{"formula": "H-terminated Ge(001)-(2×1)", "case": "neutral N atom on Ge's site, lateral cell area of 1.28 nm²", "xc": "r2SCAN+rVV10", "bond-averaged d(N–host) for N in the surface atomic layer [angstrom]": 2.09, "mean bond length of N to its host neighbors in the third layer below a dimer row [angstrom]": 2.08, "mean bond length of N to its host neighbors in the fourth layer below a dimer row [angstrom]": 2.10, "mean distance from nitrogen in the sixth atomic layer to its bonded host neighbours [angstrom]": 2.12, "mean nitrogen–host bond length in the ninth atomic layer [angstrom]": 2.13, "average N bond length to host neighbours in the surface layer, that site's H removed [angstrom]": 1.93}
{"formula": "clean Si(001)-2×1, with its top layer of As", "case": "neutral N atom on Si's site, 2.36 nm² cell", "xc": "r2SCAN+rVV10", "remark": "includes a rearrangement of the surface", "avg. N-host bond length (N in atomic layer 2) [angstrom]": 1.86, "mean bond length of N to its host neighbors in the third layer below a dimer row [angstrom]": 1.96, "mean N–host bond length in the fourth atomic layer (between the dimer rows) [angstrom]": 1.84, "mean bond length of N to its host neighbors in the fourth layer below a dimer row [angstrom]": 1.98, "mean distance from nitrogen in the sixth atomic layer to its bonded host neighbours [angstrom]": 1.84}